Simulation summary

Calculations on gaseous SiHF3 (name: trifluorosilane) with binary-encounter-Bethe (BEB) theory on G0W0 levels//ωB97X-D3(BJ) (remark: not checked against measurements) yield a total electron-impact ionization cross section at 15 eV of 0.0141 Å², a total electron-impact ionization cross section at 20 eV of 0.679 Å², a total electron-impact ionization cross section at 30 eV of 2.60 Å², a total electron-impact ionization cross section at 50 eV of 4.68 Å², a total electron-impact ionization cross section at 70 eV of 5.55 Å² and a total electron-impact ionization cross section at 100 eV of 5.94 Å².
With binary-encounter-Bethe (BEB) theory on G0W0 levels//ωB97X-D3(BJ), we obtain for gaseous Al(CF3)3 (name: tris(trifluoromethyl)aluminium) (remark: not checked against measurements) a total electron-impact ionization cross section at 15 eV of 0.272 Å², a total electron-impact ionization cross section at 20 eV of 2.06 Å², a total electron-impact ionization cross section at 30 eV of 7.20 Å², a total electron-impact ionization cross section at 50 eV of 13.1 Å², a total electron-impact ionization cross section at 70 eV of 15.7 Å² and a total electron-impact ionization cross section at 100 eV of 16.9 Å².
Calculations on gaseous TaF3Cl2 (name: dichlorotrifluorotantalum) with binary-encounter-Bethe (BEB) theory on G0W0 levels//ωB97X-D3(BJ) (remark: not checked against measurements) yield a total electron-impact ionization cross section at 15 eV of 0.613 Å², a total electron-impact ionization cross section at 20 eV of 3.28 Å², a total electron-impact ionization cross section at 30 eV of 7.59 Å², a total electron-impact ionization cross section at 50 eV of 11.6 Å², a total electron-impact ionization cross section at 70 eV of 13.0 Å² and a total electron-impact ionization cross section at 100 eV of 13.2 Å².
Calculations on gaseous BO2 (name: boron dioxide) with binary-encounter-Bethe (BEB) theory on Hartree-Fock orbitals with an ωB97M-V threshold (remark: not checked against measurements) yield a total electron-impact ionization cross section at 15 eV of 0.114 Å² and a total electron-impact ionization cross section at 20 eV of 0.603 Å².
With binary-encounter-Bethe (BEB) theory on G0W0 levels//ωB97X-D3(BJ), we obtain for gaseous SiMeF3 (name: trifluoro(methyl)silane) (remark: not checked against measurements) a total electron-impact ionization cross section at 15 eV of 0.0876 Å², a total electron-impact ionization cross section at 20 eV of 1.29 Å², a total electron-impact ionization cross section at 30 eV of 4.04 Å², a total electron-impact ionization cross section at 50 eV of 6.90 Å², a total electron-impact ionization cross section at 70 eV of 7.99 Å² and a total electron-impact ionization cross section at 100 eV of 8.38 Å².